When Hf3NbPd2 (P4mm) is calculated with PET-OMat-S (machine-learned potential), the formation energy from the elements is -0.4 eV atom⁻¹.